Computed values

crystal & space group & system & method & remark & result & experiment \\
\hline
Ga3La4Si5 & Cm & - & r²SCAN & - & D(E) averaged from about 0.4 eV below to about 0.4 eV above EF 0.415 states/eV per atom & - \\
As2OSeS & P1 & - & GGA-PBEsol & without LO-TO splitting & highest optical phonon frequency at Γ 687 cm⁻¹ & - \\
SnSrP2O8 & P-3 & - & r²SCAN & without LO-TO splitting & highest optical phonon frequency at Γ 1179 cm⁻¹ & - \\
Ti2CaSrN4 & P4mm & - & PET-OMAD-S (machine-learned potential) & - & stiffness matrix element C44 59.00 GPa; Poisson's ratio from the Hill-averaged bulk and shear moduli 0.316 & - \\
AlNb3CN & P-3m1 & - & r²SCAN & - & ΔHf -0.77 eV/atom & - \\
AgAlSiTe2Se2 & C2 & - & DFT-LDA & - & E_mix (ref. AgAlSiTe4 and AgAlSiSe4, both I-4) 13.84 meV/atom; hole eff. mass (directional harmonic avg.) 0.273 m₀ & - \\
PdLaP & F-43m & - & AM05 & - & computed band-gap energy 0.71 eV & - \\
CaRuRhP2 & I-4m2 & - & HSE & - & bulk modulus B 146 GPa & - \\
KSnH & P21/m & - & HISS+SOC & - & electron effective mass m* 0.17 m₀ & - \\
Nb3W5 & P-4m2 & - & r2SCAN+SOC & - & average volume per atom 17.0 Å³ per atom & - \\
ZrYC2 & P4/mmm & - & DFT-LDA & - & average volume per atom 13.7 Å³ per atom & - \\
ZnMg5SSe2Te3 & Pm & - & GGA-PBEsol & - & average volume per atom 28.0 Å³ per atom & - \\
Ni4Co4AsP3 & I4mm & at p = 2.5 GPa & GGA-PBEsol & - & lowest zone-center optical phonon frequency (negative if imaginary) 55.70 cm⁻¹ & - \\
PdMg2 & P-3m1 & - & GGA-PBEsol & - & average volume per atom 17.2 Å³ per atom & - \\
Zn2Be2Se3S & Cm & - & r2SCAN+D3(BJ) & - & average volume per atom 18.7 Å³ per atom & - \\
Hf3WSe5Te3 & P3m1 & - & MS2 & doubtful: it includes the strain energy of another functional's geometry & ΔHf -0.87 eV/atom & - \\
WZrS4 & P-6m2 & - & r2SCAN+D3(BJ) & - & average volume per atom 19.8 Å³ per atom & - \\
AlTiNb2C2 & P6_3mc & - & GGA-PBEsol & - & lowest zone-center optical phonon frequency (negative if imaginary) 66.96 cm⁻¹; basal-plane ρe-ph at 300 K 19.46 μΩ cm; c-axis ρe-ph at 300 K 41.99 μΩ cm; electron-phonon coupling parameter 0.251; electronic MFP λe (T = 300 K) 8.951 nm & - \\
ordered Sn0.6Si0.3Ge0.1 & R3m & [11-20] axis strained uniaxially by -0.5% & r²SCAN & without LO-TO splitting & highest optical phonon frequency at Γ 362 cm⁻¹ & - \\
AlNaCs2H6 & Fm-3m & - & HSE & - & computed band-gap energy 3.16 eV & - \\
Rh2O3(II)-type Ga2O3 & - & - & SevenNet-l3i5 (machine-learned potential) & - & ΔHf -1.76 eV/atom & Ga2O3 (β, C2/m): formation enthalpy = -260.3 kcal/mol (298 K) \\
ZnCd2Te3 & P3m1 & +1% (0001) biaxial strain & HSE & - & lowest zone-center optical phonon frequency (negative if imaginary) 29.53 cm⁻¹ & - \\
Au2Ge2BiSb & Pm & +0.5% uniaxial strain along [001] & HSEsol & doubtful: it relaxed to a cell whose proportions differ from the given one's by over 8% & computed band-gap energy 0.00 eV & - \\
La2Pd2PBiO2 & P4mm & - & HSE & - & average volume per atom 19.6 Å³ per atom & - \\